First-principles data

At the r²SCAN level, α-Zr2N2S shows a mean Bader charge (Zr) of 2.34 e, a mean Bader charge (N) of -1.68 e and a mean Bader charge (S) of -1.31 e.
According to HSE, C14H10F6N6 (space group C2/c) has a calculated band gap of 4.20 eV.
At the r2SCAN+rVV10 level, C6H5CuOS (space group P2_12_12_1) shows a mean electron mass of 1.20 electron masses.
According to HSE, AlNaOS (space group Pmc2_1) has a calculated band gap of 4.72 eV.
At the r²SCAN level, Ca2VPt3Si4 (space group P-4m2) (remark: metallic, and in good metals electrons carry most of the heat) shows a bulk over shear modulus of 2.70, a longitudinal sound speed of 4.93 km/s, a transverse sound speed of 2.45 km/s, a mean sound speed of 2.75 km/s, a Debye temperature of 316 K and a minimum lattice thermal conductivity of 0.81 W/(m K).
According to r2SCAN+rVV10, SrLaCuTeS2 (space group Cmcm) has a mean Bader charge (Sr) of 1.53 e, a mean Bader charge (La) of 1.84 e, a mean Bader charge (Cu) of 0.26 e, a mean Bader charge (Te) of -1.07 e and a mean Bader charge (S) of -1.28 e.
At the r²SCAN level, ScInO3 (space group R-3) shows an elastic constant (C15) of -0.3 GPa.
According to r2SCAN+U+rVV10, MnAgKI4 (space group I-4) has a mean electron mass of 0.64 electron masses.
According to HSE, CoYCsBr6 (space group C2) has a calculated band gap of 3.93 eV.
At the r²SCAN level, Pd8LaSr3 (space group R3m) shows an interband ε2 (0.5 eV) of 24, an interband ε2 (0.75 eV) of 21, an interband ε2 (1 eV) of 29, an interband ε2 (1.25 eV) of 26, an interband ε2 (1.5 eV) of 27 and an interband ε2 (2 eV) of 23.
At the r²SCAN level, Pu5S6 (space group C2/m) shows a states at Fermi level with spin-orbit coupling of 0.76 per eV per atom.
At the HSE level, NiEu2BaO5 (space group Immm) shows a calculated band gap of 1.47 eV.